DFT results

According to r²SCAN+rVV10, a loss peak (mostly the O-H stretch of OH bonded to Si) in the infrared difference spectrum (after less before, reacting groups only, field normal to the surface, 20 cm-1 line width) of the step O-H* + RuCp2 → O-Ru(C5H5)* + CpH on (101)-oriented alpha-cristobalite SiO$_{2}$ with 4.9 Q3 Si-OH surface sites per nm² (cell area 1.6 nm²) (remark: such values missed their lab check in r2SCAN+rVV10; the product may have lower forms) has a harmonic vibrational wavenumber ν̃ of 3771 1/cm.